First-principles data

formula, case, method, remark, C11 [GPa], C22 [GPa], C33 [GPa], C23 [GPa], C13 [GPa], C12 [GPa]
"Hf0.5Zr0.5O2 (polar orthorhombic, No. 29) doped with Y and W on 6.25% and 3.12% of the cation sites respectively", "stress-free, one quasi-random Zr15Hf14Y2WO64 cell, single domain, axis 1 the long one and 3 along the polarization as counted from fluorite", r²SCAN, not checked against measurements, 336, 384, 380, 124, 99, 127
polar orthorhombic (Pca21) Hf0.25Zr0.75O2 with Si on 6.25% of the cation sites, "stress-free, one quasi-random Zr23Hf7Si2O64 cell, single domain, axis 1 the long one and 3 along the polarization as counted from fluorite", HSE06, not checked against measurements; the polar phase is strongly distorted; a more distorted form of the stress-free polar phase is lower, 233, 386, 365, 134, 51, 107
polar orthorhombic (Pca21) HfO2 with Sc on 6.25% of the cation sites and P on 6.25% of the cation sites, "stress-free, one quasi-random Hf28Sc2P2O64 cell, single domain, axis 1 the long one and 3 along the polarization as counted from fluorite", LDA, not checked against measurements, 327, 342, 371, 126, 118, 126
polar orthorhombic (Pca21) ZrO2 with Ge on 6.25% of the cation sites and Ce on 6.25% of the cation sites, "stress-free, one quasi-random Zr28Ge2Ce2O64 cell, single domain, axis 1 the long one and 3 along the polarization as counted from fluorite", LDA, not checked against measurements, 329, 371, 372, 134, 131, 142
La-doped polar orthorhombic Hf0.25Zr0.75O2 (Pca2₁) with La on 6.25% of cation sites and charge-compensating vacancies on 1.56% of O sites, "stress-free, one quasi-random Zr23Hf7La2O63 cell, single domain, axis 1 the long one and 3 along the polarization as counted from fluorite", r²SCAN+rVV10, not checked against measurements, 349, 355, 356, 121, 108, 136